DFT results

At the DFT (r2SCAN) level, SrRh3Si2 (space group P6/mmm) shows a calculated density of 7.51 g/cm3, an E_hull (compound itself excluded from the hull) of -59 meV/atom, an E_coh per atom of 5.51 eV atom⁻¹ and a density of states at the Fermi energy of 0.29 per eV per atom.
According to PBE force theorem, Co6RhPd (space group P-6m2) (transition: Curie) has a θCW (magnetic force theorem) of 1628 K, a width of the magnon spectrum from force-theorem calculations of 608 meV and a coefficient D of the long-wavelength magnon dispersion ħω ≈ Dq² from the force theorem of 639 meV Å².